Formula & Symmetry & Case & Functional & Remark & Result \\
\hline
cubic GaAs & F$\bar{4}$3m & Te_As at the Ga core of the vacancy-type Frank partial, Burgers vector b = 1/3⟨111⟩, dislocation line ∥ ⟨110⟩, stacking fault plane (111), most stable core found, defect spacing along the line 16.0 Å & HSE06 on r²SCAN geometries & not checked against measurements & ground-state charge of the core-segregated defect with E$_F$ at the middle of the band gap 1 e; thermodynamically stable defect charge state in bulk, midgap Fermi level 1 e \\
W_i in amorphous Zr$_2$Al$_2$O$_7$ & - & Fermi energy at midgap & r²SCAN+rVV10 on r²SCAN geometries & not checked against measurements; a learned potential made the glass & stable charge state q 5 e \\
W_i in amorphous Si$_3$N$_4$ & - & Fermi energy at midgap & DD-PBE0 on r²SCAN geometries & not checked against measurements; a learned potential made the glass; no lower charge was tried; the guest binds to a flaw of the glass in some cells & stable charge state q 0.00 e \\
Fe_i in amorphous InGaZnO$_4$ & - & Fermi energy at midgap & HSE06 on r²SCAN geometries & not checked against measurements; a learned potential made the glass & stable charge state q 3 e \\
an extra Ge atom in amorphous In2O3 & - & Fermi level at mid-gap & DD-PBE0 on r²SCAN geometries & not checked against measurements; a learned potential made the glass; the cell was lower at charge +3, which isn't counted & stable charge state q 4 e \\
Zn_i in amorphous SrTiO$_3$ & - & Fermi energy at midgap & DD-PBE0 on r²SCAN geometries & not checked against measurements; a learned potential made the glass & stable charge state q 2 e \\
cubic SiC & F$\bar{4}$3m & substitutional Ti on the Si site at the C-core 90° Shockley partial, Burgers vector 1/6⟨112⟩, line along ⟨110⟩, glide plane (111), core structure: glide set, with the double-period reconstruction, one defect per 12.3 Å of line & HSE06 on r²SCAN geometries & not checked against measurements & ground-state charge of the core-segregated defect with E$_F$ at the middle of the band gap 0.00 e; thermodynamically stable defect charge state in bulk, midgap Fermi level 0.00 e \\
Ga_i in amorphous Zn$_2$SiO$_4$ & - & Fermi energy at midgap & r2SCAN & not checked against measurements; a learned potential made the glass & stable charge state q 3 e \\
Ti_i in amorphous Si$_2$N$_2$O & - & Fermi energy at midgap & HSE06 on r²SCAN geometries & not checked against measurements; a learned potential made the glass; the guest binds to a flaw of the glass in some cells & stable charge state q 1 e \\
Rh_i in amorphous La$_2$Si$_2$O$_7$ & - & Fermi energy at midgap & r²SCAN+rVV10 on r²SCAN geometries & not checked against measurements; a learned potential made the glass & stable charge state q 1 e \\
cubic CdTe & F$\bar{4}$3m & Al_Cd at the perfect screw dislocation, Burgers vector 1/2⟨110⟩, line along ⟨110⟩, core structure: shuffle set, in the middle of a six-membered ring, one defect per 18.5 Å of line & HSE06 on r²SCAN geometries & not checked against measurements & ground-state charge of the core-segregated defect with E$_F$ at the middle of the band gap 1 e; thermodynamically stable defect charge state in bulk, midgap Fermi level 1 e \\
cubic GaP & F$\bar{4}$3m & As_Ga at the perfect screw dislocation, Burgers vector 1/2⟨110⟩, line along ⟨110⟩, core structure: glide set, reconstructed with a double period, one defect per 15.4 Å of line & HSE06 on r²SCAN geometries & not checked against measurements & ground-state charge of the core-segregated defect with E$_F$ at the middle of the band gap 0.00 e; thermodynamically stable defect charge state in bulk, midgap Fermi level 1 e; charge transition level ε(+2/0) at the dislocation core, relative to the bulk VBM 0.96 eV; charge transition level ε(0/-2) at the dislocation core, relative to the bulk VBM 1.38 eV; Fermi level above the bulk VBM at which the defect in the bulk changes between charge states +2 and +1 0.80 eV; Fermi level above the bulk VBM at which the defect in the bulk changes between charge states +1 and 0 1.19 eV \\
interstitial Sb in organosilicate glass (SiCOH), CH3/Si = 1/3 & - & Fermi energy at midgap & HSE06 on r²SCAN geometries & not checked against measurements; the glass is a bond-switching model & stable charge state q 0.00 e \\
Ge & Fd-3m & interstitial Co at the 30° Shockley partial, Burgers vector 1/6⟨112⟩, line along ⟨110⟩, glide plane (111), core structure: glide set, with its core atoms paired along the line, one defect per 16.1 Å of line & HSE06 on r²SCAN geometries & not checked against measurements; an electronic state is unsure & ground-state charge of the core-segregated defect with E$_F$ at the middle of the band gap 1 e; thermodynamically stable defect charge state in bulk, midgap Fermi level 1 e; charge transition level ε(+1/0) at the dislocation core, relative to the bulk VBM 0.57 eV \\
interstitial Ir atom in a-SiO$_2$ with an OH:Si ratio of 1:6 & - & Fermi energy at midgap & PBEsol on r²SCAN geometries & not checked against measurements; the glass is a bond-switching model & stable charge state q 0.00 e \\
GaSb & F-43m & interstitial H at the Sb core of the 90° Shockley partial, Burgers vector 1/6⟨112⟩, line along ⟨110⟩, glide plane (111), core structure: glide set, with the double-period reconstruction, one defect per 17.3 Å of line & HSE06 on r²SCAN geometries & not checked against measurements; an electronic state is unsure & ground-state charge of the core-segregated defect with E$_F$ at the middle of the band gap -1 e; thermodynamically stable defect charge state in bulk, midgap Fermi level 1 e; Fermi level above the bulk VBM at which the defect in the bulk changes between charge states +1 and -1 0.49 eV \\